{"compound": "fluorite CaF2", "system": "As on the F site (As_F)", "method": "DD-RSH-CAM", "shortest As–F bond length, q = +2 [Å]": 1.83, "As off-site displacement, q = +2 [Å]": 1.71, "shortest As–F bond length, q = 0 [Å]": 2.15, "As off-site displacement, q = 0 [Å]": 1.68, "shortest As–Ca bond length, q = -1 [Å]": 2.64, "As off-site displacement, q = -1 [Å]": 0.44}
{"compound": "alpha-AlF3", "system": "As on the F site (As_F)", "method": "r2SCAN meta-GGA", "shortest As–F bond length, q = +1 [Å]": 2.33, "As off-site displacement, q = +1 [Å]": 1.20, "shortest As–Al bond length, q = 0 [Å]": 2.36, "As off-site displacement, q = 0 [Å]": 0.99, "shortest As–Al bond length, q = -1 [Å]": 2.30, "As off-site displacement, q = -1 [Å]": 0.94}